{"compound": "HfZrMo2N4", "space_group": "P2/m", "method": "rMS-RPBEl", "remark": "doubtful: it includes the strain energy of another functional's geometry", "E_f [eV/atom]": -0.75}